Simulation summary

- amorphous In-Ga oxide (In:Ga = 1:5), O atom (neighbours Ga at 1.85 Å (which has 4 O), Ga at 1.90 Å (5 O), In at 2.10 Å (6 O); 2.37 Å from the defect) at an O vacancy (charge +2; the missing O was bonded to 1 In and 2 Ga; nearest metals In at 2.3 Å, Ga at 2.5 Å, Ga at 2.9 Å, Ga at 3.1 Å and Ga at 3.3 Å): r2SCAN ΔSCF (remark: not checked against measurements; a learned potential made the glass; includes a lasting rearrangement of the glass; without the cell's charged background, about 0.2 eV higher per unit of positive charge) O 1s core-level binding energy shift relative to the O average in the defect-free film -0.08 eV
- amorphous InGaZnO_x (In/Ga/Zn molar ratio 1/4/1), O atom (of a hydroxyl; neighbours Ga at 1.89 Å (which has 5 O), Ga at 1.90 Å (4 O); H at 1.002 Å; 1.0 Å from the defect) at interstitial H (charge -1; as a hydroxyl; nearest metals Ga at 2.3 Å, Ga at 2.4 Å, Ga at 2.6 Å, Ga at 2.7 Å and Ga at 2.8 Å): r2SCAN ΔSCF (remark: a learned potential made the glass; metals trap two of the electrons, and in HSE06 such forms are almost never as stable as charge +1; includes a lasting rearrangement of the glass; without the cell's charged background, about 0.2 eV higher per unit of positive charge) O 1s core-level binding energy shift relative to the O average in the defect-free film 1.71 eV
- amorphous Ga-Zn oxide (Ga:Zn = 5:1), O atom (neighbours Ga at 1.87 Å (which has 4 O), Ga at 1.88 Å (5 O), Ga at 1.98 Å (4 O); 2.66 Å from the defect) at interstitial H (charge -1; as H on metal; nearest metals Ga at 1.5 Å, Ga at 2.4 Å, Ga at 2.6 Å, Ga at 3.0 Å and Ga at 3.1 Å): LAK ΔSCF on r2SCAN geometries (remark: not checked against measurements; a learned potential made the glass; usually not the lowest form at this charge; without the cell's charged background, about 0.2 eV higher per unit of positive charge) O 1s core-level binding energy shift relative to the O average in the defect-free film -0.60 eV
- amorphous InGaZnO_x (In/Ga/Zn molar ratio 5/1/6), O atom (of a hydroxyl; neighbours In at 2.06 Å (which has 6 O), In at 2.42 Å (5 O); H at 0.983 Å; 0.98 Å from the defect) at interstitial H (charge +1; as a hydroxyl; nearest metals Ga at 2.4 Å, In at 2.6 Å, Zn at 2.9 Å, In at 3.1 Å and In at 3.2 Å): HSE06 ΔSCF on r2SCAN geometries (remark: a learned potential made the glass; without the cell's charged background, about 0.2 eV higher per unit of positive charge) O 1s core-level binding energy shift relative to the O average in the defect-free film 0.92 eV
- SiO2-covered Si(001), O atom (bonded to 2 Si at 1.64 Å with an angle of 145°; 5.0 Å from the defect's centre; 0.7 Å into the Si from the interface) at P on Si's site with added H (charge 0; 3.2 Å into the Si from the interface) in a stack: PBEsol ΔSCF on HSE06 geometries (remark: atoms' shifts narrowly missed their lab check; one small model of the interface; includes this model's interface dipole) ΔBE(O 1s) vs. the interior mean of defect-free amorphous SiO2 -1.29 eV, O 1s initial-state shift with respect to the average binding energy in the interior of the amorphous SiO2 without the defect 0.13 eV, final-state contribution to the O 1s core-level shift relative to the mean line inside defect-free amorphous SiO2 -1.42 eV
- A-lanthana, fluorine dopant on an oxygen site adjacent to a silicon dopant on a lanthanum site, charge 0, on the O site with 4 La at 2.37 to 2.45 Å, atom: O with 1 Si at 1.72 Å and 3 La at 2.51 to 2.75 Å, 1.7 Å from the defect: PBEsol ΔSCF on r2SCAN geometries (remark: such values missed their lab check) O 1s XPS chemical shift vs. the equivalent site in the defect-free crystal 0.60 eV, O 1s XPS chemical shift vs. the mean of all oxygen sites in the defect-free crystal 0.73 eV
- Ga2O3 (amorphous), O atom (of a hydroxyl; neighbours Ga at 1.91 Å (which has 4 O), Ga at 2.05 Å (6 O), Ga at 2.30 Å (6 O); H at 0.976 Å; 0.98 Å from the defect) at interstitial H (charge +1; as a hydroxyl; nearest metals Ga at 2.3 Å, Ga at 2.4 Å, Ga at 2.7 Å, Ga at 2.7 Å and Ga at 3.0 Å): r2SCAN ΔSCF (remark: a learned potential made the glass; without the cell's charged background, about 0.2 eV higher per unit of positive charge) O 1s core-level binding energy shift relative to the O average in the defect-free film 1.72 eV
- hydroxylated α-Al2O3(0001), with 15.3 bridging OH per nm², O atom (in a molecule with no bond to the surface; bonded to C; one of 3 alike) of intact adsorbed tricarbonyl(2,3-dimethylbutadiene)ruthenium, coverage 0.73 per nm²: r2SCAN ΔSCF on r2SCAN+rVV10 geometries (remark: not checked against measurements) core-level O 1s binding-energy shift (relative to O bonded to C in gaseous Ru(dmbd)(CO)3) -1.20 eV, initial-state part of the O 1s shift (relative to O bonded to C in gaseous Ru(dmbd)(CO)3) -0.56 eV, final-state (screening) part of the O 1s shift (relative to O bonded to C in gaseous Ru(dmbd)(CO)3) -0.64 eV
- bixbyite-In2O3(001)/a-Al2O3 heterostructure, O atom (bonded to 2 Al at 1.70 to 1.72 Å with an angle of 132°; 2.9 Å from the defect's centre; 4.7 Å into the amorphous Al2O3 from the interface) at an O vacancy (charge +2; 1.9 Å into the amorphous Al2O3 from the interface) in a stack: HSE06 ΔSCF (remark: atoms' shifts narrowly missed their lab check; one small model of the interface; includes a wider rearrangement of the stack; includes this model's interface dipole) core-level O 1s binding-energy shift (relative to the mean line inside the bixbyite In2O3 without the defect) -0.12 eV
- amorphous Al2O3 on amorphous InGaZn4O7, O atom (bonded to 3 Al at 1.83 Å; 2.5 Å from the defect's centre; 5.0 Å into the amorphous Al2O3 from the interface) at an O vacancy with added N (charge -1; 5.3 Å into the amorphous Al2O3 from the interface) in a stack: HSE06 ΔSCF (remark: atoms' shifts narrowly missed their lab check; one small model of the interface) O 1s core-level shift relative to the same atom in the defect-free structure -1.22 eV
- Cu2O(111) (clean surface), O atom (in C2F3O2; bonded to C, and to Cu of the surface) of reacted CF3COOH (split into C2F3O2 (on Cu) and H (on O)), areal coverage of 0.81 per square nanometer: PBEsol ΔSCF on r2SCAN+rVV10 geometries (remark: not checked against measurements; another termination may be more stable; the surface is metastable, as it has a lower form; includes a rearrangement of the slab; other products may be lower) chemical shift ΔE_b of the oxygen 1s binding energy relative to oxygen bonded to carbon in CF3COOH vapour -2.12 eV
- amorphous InGaZnO_x (In/Ga/Zn molar ratio 1/1/2), O atom (neighbours Zn at 1.93 Å (which has 4 O), Zn at 1.96 Å (4 O), In at 2.03 Å (5 O); 3.91 Å from the defect) at an O vacancy holding one H (charge +1; as H on metal; the missing O was bonded to 1 In and 2 Zn; nearest metals Zn at 1.9 Å, Zn at 1.9 Å, In at 2.8 Å, Ga at 3.2 Å and Ga at 3.4 Å): HSE06 ΔSCF on r2SCAN geometries (remark: not checked against measurements; a learned potential made the glass; without the cell's charged background, about 0.2 eV higher per unit of positive charge) O 1s core-level binding energy shift relative to the O average in the defect-free film -0.20 eV
- amorphous InGaZnO_x (In/Ga/Zn molar ratio 2/1/1), O atom (neighbours Ga at 1.85 Å (which has 4 O), Ga at 1.95 Å (4 O), In at 2.19 Å (6 O), Zn at 2.29 Å (4 O)), defect-free, melt-quenched sample 8: r2SCAN ΔSCF (remark: not checked against measurements; a learned potential made the glass) O 1s core-level binding energy shift relative to the O average in the defect-free film 1.00 eV
- amorphous InGaZnO_x (In/Ga/Zn molar ratio 2/3/1), O atom (neighbours Ga at 1.85 Å (which has 4 O), In at 2.09 Å (5 O), In at 2.14 Å (4 O); 2.57 Å from the defect) at an O vacancy (charge +2; the missing O was bonded to 3 In; nearest metals In at 2.2 Å, In at 2.4 Å, In at 2.7 Å, Ga at 2.8 Å and Zn at 3.3 Å): r2SCAN ΔSCF (remark: not checked against measurements; a learned potential made the glass; without the cell's charged background, about 0.2 eV higher per unit of positive charge) O 1s core-level binding energy shift relative to the O average in the defect-free film 0.38 eV
- m-phase ZrO2(010) film between TiN(001) contacts with 5.5 added oxygen atoms per square nanometer, O atom (bonded to 1 Al at 1.71 Å and 2 Zr at 1.99 to 2.74 Å; bonded to the added Al; 2.1 Å into the monoclinic ZrO2(010) from the electrode's outer plane) at Al on Ti's site (1.0 Å outside the electrode's outer plane) in a stack: r2SCAN ΔSCF (remark: atoms' shifts narrowly missed their lab check; one small model of the interface; atoms move off their sites; the shift's zero is unsure by a few tenths of an eV) O 1s binding energy minus its mean over atoms 3 to 5.5 Å from the metal in monoclinic ZrO2(010) without the defect -0.18 eV
- amorphous In2O3, O atom (of a hydroxyl; neighbours In at 2.11 Å (which has 6 O), In at 2.20 Å (6 O), In at 2.33 Å (6 O); H at 0.974 Å; 0.97 Å from the defect) at interstitial H (charge +1; as a hydroxyl; nearest metals In at 2.5 Å, In at 2.6 Å, In at 2.6 Å, In at 3.0 Å and In at 3.4 Å): LAK ΔSCF on r2SCAN geometries (remark: a learned potential made the glass; without the cell's charged background, about 0.2 eV higher per unit of positive charge) O 1s core-level binding energy shift relative to the O average in the defect-free film 2.52 eV
- bare C54-TiSi2(001), O atom (bonded to S, and to Ti of the surface) of intact adsorbed SO2, coverage 0.64 per nm²: RPBE ΔSCF on r2SCAN+rVV10 geometries (remark: not checked against measurements; the thin slab distorts; the surface is metastable, as it has a lower form; at best metastable, as a reacted form is lower) ΔBE(O 1s) vs. O bonded to S in SO2(g) (adsorbate-free surface work function Φ added) -4.60 eV
- orthorhombic Hf0.5Zr0.5O2(100)/amorphous SiO2 stack, O atom (bonded to 1 Si at 1.63 Å, 1 Zr at 2.05 Å and 1 Hf at 2.77 Å; 4.1 Å from the defect's centre; at the interface) at an O vacancy with added 2 H (charge 0; 0.3 Å into the amorphous SiO2 from the interface) in a stack: HSE06 ΔSCF (remark: atoms' shifts narrowly missed their lab check; one small model of the interface; the alloy is an ordered stand-in; atoms move off their sites) ΔE_B(O 1s) relative to the mean defect-free o-Hf0.5Zr0.5O2 line 0.34 eV
- amorphous Ga-Zn oxide (Ga:Zn = 1:1), O atom (neighbours Ga at 1.87 Å (which has 4 O), Ga at 1.93 Å (3 O), Zn at 2.10 Å (4 O); 2.94 Å from the defect) at an O vacancy (charge 0; the missing O was bonded to 2 Ga and 1 Zn; nearest metals Ga at 1.2 Å, Ga at 1.6 Å, Zn at 2.1 Å, Zn at 2.8 Å and Ga at 3.2 Å): LAK ΔSCF on r2SCAN geometries (remark: not checked against measurements; a learned potential made the glass) O 1s core-level binding energy shift relative to the O average in the defect-free film 0.05 eV
- hydroxylated bixbyite Y2O3(111) substrate with 3.1 × 10¹⁴ bridging OH groups/cm², O atom (in C2F3O2; bonded to C, and to Y of the surface) of the adsorbed product of the step OH* + CF3COOH → O2CCF3* + H2O, areal coverage of 0.52 per square nanometer: PBEsol ΔSCF on r2SCAN+rVV10 geometries (remark: not checked against measurements; the product may have lower forms; less sure, as electrons probably drifted into a level that the hole pulls down) chemical shift ΔE_b of the oxygen 1s binding energy relative to oxygen bonded to carbon in CF3COOH vapour -3.04 eV
- α-cristobalite SiO2(101) with 4.9 single silanols per nm², O atom (in ClHOSb; bonded to H and Sb; accepting an H bond from O, donating an H bond to O) of the adsorbed product of the step O-SbCl2* + H2O → O-SbCl(OH)* + HCl (earlier: SbCl3 binds at O-H and loses Cl as HCl), coverage 0.61 per nm²: PBEsol ΔSCF on r2SCAN+rVV10 geometries (remark: not checked against measurements; the product may have lower forms; less sure, as electrons probably drifted into a level that the hole pulls down) O 1s binding energy shift relative to O bonded to 2 H in gas-phase H2O -1.96 eV
- bare Ru(0001), O atom (bonded to C and Hf, and to Ru of the surface; one of 3 alike) of intact adsorbed Hf(OEt)4, coverage 0.63 per nm²: r2SCAN ΔSCF on r2SCAN+rVV10 geometries (remark: not checked against measurements) core-level O 1s binding-energy shift (relative to O bonded to C and Hf in gaseous Hf(OEt)4, a mean over 4 such atoms, after adding the adsorbate-free surface's work function) -0.60 eV, initial-state part of the O 1s shift (relative to O bonded to C and Hf in gaseous Hf(OEt)4, a mean over 4 such atoms, after adding the adsorbate-free surface's work function) 1.90 eV, final-state (screening) part of the O 1s shift (relative to O bonded to C and Hf in gaseous Hf(OEt)4, a mean over 4 such atoms, after adding the adsorbate-free surface's work function) -2.50 eV
- m-HfO2(001)/a-SiO2 heterostructure, O atom (bonded to 2 Si at 1.57 to 1.76 Å with an angle of 133°; 2.3 Å from the defect's centre; 5.0 Å into the amorphous SiO2 from the interface) at interstitial H (charge -1; 4.7 Å into the amorphous SiO2 from the interface) in a stack: r2SCAN ΔSCF on HSE06 geometries (remark: atoms' shifts narrowly missed their lab check; one small model of the interface; includes this model's interface dipole) shift in the oxygen 1s binding energy from its average in the interior of the monoclinic HfO2 in the structure without the defect -0.87 eV
- amorphous ternary oxide containing gallium and zinc in a mole ratio of 1 to 5, O atom (of a hydroxyl; neighbours Zn at 1.98 Å (which has 4 O), Zn at 2.02 Å (4 O), Zn at 2.03 Å (4 O); H at 1.008 Å; 1.01 Å from the defect) at interstitial H (charge +1; as a hydroxyl; nearest metals Zn at 2.4 Å, Zn at 2.5 Å, Zn at 2.5 Å, Zn at 2.6 Å and Zn at 2.6 Å): r2SCAN ΔSCF (remark: a learned potential made the glass; without the cell's charged background, about 0.2 eV higher per unit of positive charge) O 1s core-level binding energy shift relative to the O average in the defect-free film 1.11 eV
- amorphous InGaZnO_x (In/Ga/Zn molar ratio 3/2/1), O atom (neighbours Ga at 1.85 Å (which has 4 O), Zn at 1.94 Å (4 O), In at 2.24 Å (5 O); 2.51 Å from the defect) at an O vacancy with one H 2.8 Å away (charge -1; as H on metal; the missing O was bonded to 4 In; the metals nearest to the vacant site are In at 1.7 Å, In at 2.0 Å, In at 2.2 Å, In at 2.4 Å and Ga at 3.4 Å): LAK ΔSCF on r2SCAN geometries (remark: not checked against measurements; a learned potential made the glass; it may ionize in a larger cell; metals trap two of the electrons, and in HSE06 such forms are almost never as stable as charge +1; without the cell's charged background, about 0.2 eV higher per unit of positive charge) O 1s core-level binding energy shift relative to the O average in the defect-free film -0.46 eV
- clean monoclinic HfO2(-111) slab, O atom (bonded to C, and to Hf of the surface; O-C 1.29 Å, O-surface Hf 2.13 Å) of intact adsorbed CoCp(CO)2, areal coverage of 0.76 per square nanometer: r2SCAN ΔSCF on r2SCAN+rVV10 geometries (remark: not checked against measurements) core-level O 1s binding-energy shift (relative to O bonded to C in gaseous CoCp(CO)2) -2.77 eV, initial-state part of the O 1s shift (relative to O bonded to C in gaseous CoCp(CO)2) -1.38 eV, final-state (screening) part of the O 1s shift (relative to O bonded to C in gaseous CoCp(CO)2) -1.39 eV
- amorphous In-Zn oxide (In:Zn = 1:3), O atom (neighbours Zn at 1.97 Å (which has 4 O), Zn at 2.01 Å (4 O), In at 2.10 Å (5 O), In at 2.34 Å (6 O)), defect-free, quenched sample 5: r2SCAN ΔSCF (remark: not checked against measurements; a learned potential made the glass) O 1s core-level binding energy shift relative to the O average in the defect-free film -0.11 eV
- SiO2/Si0.75Ge0.25(110) strained to Si, O atom (bonded to 1 B at 1.36 Å and 1 Si at 1.62 Å with an angle of 130°; bonded to the added B; 5.2 Å into the amorphous SiO2 from the interface) at a Si dangling bond (backed by three O) with B in place of the Si (charge 0; 4.1 Å into the amorphous SiO2 from the interface) in a stack: HSE06 ΔSCF (remark: atoms' shifts narrowly missed their lab check; one small model of the interface) O 1s core-level shift relative to the same atom in the defect-free structure 0.30 eV
- amorphous In-Ga-Zn oxide (In:Ga:Zn = 1:3:6), O atom (neighbours Ga at 1.96 Å (which has 4 O), Ga at 1.98 Å (4 O), Zn at 1.98 Å (4 O), Zn at 2.24 Å (4 O); 2.81 Å from the defect) at an O vacancy (charge +2; the missing O was bonded to 2 Ga and 2 Zn; nearest metals Zn at 2.1 Å, Ga at 2.5 Å, Zn at 2.5 Å, Ga at 3.3 Å and Ga at 3.3 Å): HSE06 ΔSCF on r2SCAN geometries (remark: not checked against measurements; a learned potential made the glass; includes a lasting rearrangement of the glass; without the cell's charged background, about 0.2 eV higher per unit of positive charge) O 1s core-level binding energy shift relative to the O average in the defect-free film 0.86 eV
- all-amorphous HfO2-on-InGa3Zn2O8 stack, O atom (bonded to 1 H at 0.98 Å and 2 Hf at 2.22 to 2.40 Å; bonded to the added H; 0.7 Å into the amorphous InGa3Zn2O8 from the interface) at interstitial H (charge +1; 0.9 Å into the amorphous InGa3Zn2O8 from the interface) in a stack: r2SCAN ΔSCF on HSE06 geometries (remark: atoms' shifts narrowly missed their lab check; one small model of the interface) ΔBE(O 1s) vs. the interior mean of defect-free amorphous InGa3Zn2O8 0.68 eV
- pristine W(110), O atom (in C5H7O2; bonded to C, and to 2 W of the surface) of the adsorbed product of the step Cu(acac)2 → Cu(acac)* + acac*, areal coverage of 0.88 per square nanometer: RPBE ΔSCF on r2SCAN+rVV10 geometries (remark: not checked against measurements; the product may have lower forms) XPS chemical shift of O 1s vs. O bonded to 2 H in H2O(g) (adsorbate-free surface work function added) -3.55 eV
- all-amorphous Al2O3-on-InGa3Zn2O8 stack, O atom (bonded to 3 Al at 1.75 to 1.96 Å; 2.3 Å from the defect's centre; 5.4 Å into the amorphous Al2O3 from the other interface) at an O vacancy (charge +2; 5.2 Å into the amorphous Al2O3 from the interface) in a stack: r2SCAN ΔSCF on HSE06 geometries (remark: atoms' shifts narrowly missed their lab check; one small model of the interface) O 1s core-level shift relative to the same atom in the defect-free structure 0.94 eV